First-principles data

PBEsol+DMFT at 600 K with a fixed double counting run on MnRu7Si8 (R3), double counting: fixed, bands: pbesol, kelvin: 600 finished: share of the density of states projected onto magnetic ions at the poorer gap edge in dynamical mean-field theory (0 if there is no gap or a wide band sets it) = 0.00 %
r²SCAN run on Li2Sc3AsS4 (R-3m, no. 166) finished: ρ = 2.93 g/cm^3, energy relative to competing phases = 77 meV/atom, E_coh per atom = 4.85 eV/atom, DOS at E_F = 0.15 per eV per atom
r2SCAN+D4 run on (011) BiSb surface (Pmma, no. 51) finished: E_surf = 0.29 J/m2
r2SCAN+rVV10 run on Pd5As3 (Pm) finished: calculated band-gap energy = 0.00 eV [experimental value: Pd5As3 (phase not stated): band gap 0 eV (a metal, no gap)]